DFT results

According to PBE, neutral antisite Pt on the Zn sublattice in Al2Ga2PtZn (R3m) (vs. pure elements, 24 atoms/cell) (remark: doubtful: it includes the strain energy of another functional's geometry) has a formation enthalpy of -2.50 eV.

According to LDA, a neutral B-on-As antisite in cristobalite-type BAsO4 (I-4) (30-atom cell, from the pure elements) (remark: doubtful: it includes the strain energy of another functional's geometry) has a formation enthalpy of -0.06 eV.

At the PBEsol level, a neutral Cd vacancy in MgCdSn2O6 (R3) (40-atom cell, from the pure elements) shows a formation enthalpy of 5.71 eV.

According to r2SCAN, a neutral B self-interstitial in B6Y (Pm-3m) (28-site supercell, μ_Y at the Y-rich limit) (remark: doubtful) has a formation enthalpy of 4.33 eV.

At the PBE level, a neutral La vacancy in LaCuOSe (P4/nmm) (32-atom cell, from the pure elements) (remark: doubtful: it includes the strain energy of another functional's geometry) shows a formation enthalpy of 8.32 eV.

At the revPBE level, a neutral S vacancy (next to 5 Pb and 1 Sn) in Pb3SnS4 (P4/mmm) (32-atom cell, from the pure elements) (remark: doubtful: it includes the strain energy of another functional's geometry) shows a formation enthalpy of 1.80 eV.

According to MACE-MPA-0 (machine-learned potential), a neutral P-on-As antisite (next to 2 Al and 2 In) in In2AlPAs2 (Cm) (36-atom cell, from the pure elements) has a formation enthalpy of -0.05 eV.

At the LDA level, a neutral Se vacancy defect (site 2 of 3) in ordered In0.25Ga0.75Te0.25Se0.75 (P3m1) (-2.4% biaxial strain in the (0001) plane of the ordered structure, 32-atom supercell, referenced to the pure elements) (remark: doubtful: it includes the strain energy of another functional's geometry) shows a formation enthalpy of 1.99 eV.

According to LDA, a neutral interstitial Cu atom in ordered Sn0.2Si0.8C (R3m) (vs. pure elements, 30 atoms/cell) (remark: doubtful: it includes the strain energy of another functional's geometry) has a formation enthalpy of 4.56 eV.

According to PET-OMat-S (machine-learned potential), a neutral As vacancy defect (next to 1 Ga and 3 In) in CuPt-type In0.5Ga0.5As (vs. pure elements, 28 atoms/cell) has a formation enthalpy of 1.73 eV.

According to MACE-MPA-0 (machine-learned potential), a neutral O vacancy defect (site 3 of 3) in ordered Ba0.5Sr0.5NbO3 (P4/mmm) (vs. pure elements, 30 atoms/cell) has a formation enthalpy of 5.72 eV.

At the PBE level, a neutral Cr-on-Nb antisite in NbW2CrP2 (P4mm) (24-atom cell, from the pure elements) shows a formation enthalpy of 0.93 eV.

According to r2SCAN, a neutral Si self-interstitial in ordered Ge0.6Si0.4 (R-3m) (30-site supercell, μ_Ge at the Ge-rich limit) (remark: doubtful: it includes the strain energy of another functional's geometry) has a formation enthalpy of 4.02 eV.

According to PBEsol, neutral antisite S on the Se sublattice in ordered PbS0.5Se0.25Te0.25 (P-1) (vs. pure elements, 32 atoms/cell) (remark: doubtful) has a formation enthalpy of 0.02 eV.

According to PET-MAD-S 1.6 (machine-learned potential), neutral antisite As on the Nb sublattice (site 1 of 2) in As2MoNb (P-3m1) (vs. pure elements, 32 atoms/cell) has a formation enthalpy of 3.36 eV.

According to AM05, neutral antisite Ti on the Sr sublattice in cubic O3SrTi (vs. pure elements, 40 atoms/cell) (remark: doubtful: it includes the strain energy of another functional's geometry) has a formation enthalpy of 5.25 eV.

According to PBE, a neutral As vacancy defect (site 2 of 3) in Al3As2P (C222) (vs. pure elements, 24 atoms/cell) has a formation enthalpy of 3.87 eV.

At the r2SCAN level, a neutral O vacancy defect (site 2 of 2) in InO3Y (R32) (vs. pure elements, 30 atoms/cell) shows a formation enthalpy of 4.77 eV.

According to PET-MAD-S 1.6 (machine-learned potential), a neutral Nb vacancy in NbWS2Se2 (P-6m2) (24-atom cell, from the pure elements) (remark: doubtful: it includes the strain energy of another functional's geometry) has a formation enthalpy of 4.50 eV.

At the PET-OMat-S (machine-learned potential) level, a neutral N vacancy defect in CN2Ta3 (R32) (vs. pure elements, 24 atoms/cell) shows a formation enthalpy of 4.28 eV.

According to MACE-MPA-0 (machine-learned potential), a neutral C vacancy in SiC (P63/mmc) (36-atom cell, Si-rich) has a formation enthalpy of 1.34 eV.

According to PET-OMAD-S (machine-learned potential), a neutral Al vacancy in Ti4CdAlC2 (P-6m2) (32-atom cell, from the pure elements) has a formation enthalpy of 2.51 eV.

According to PBE, a neutral N vacancy defect (site 6 of 8) in ordered Ge1.5Si1.5N4 (Pm) (vs. pure elements, 28 atoms/cell) (remark: doubtful: it includes the strain energy of another functional's geometry) has a formation enthalpy of 4.23 eV.

According to PBEsol, a neutral Mn vacancy in MnSe2 (Pa-3) (24-atom cell, Se-rich) (remark: not the ground state) has a formation enthalpy of 0.04 eV.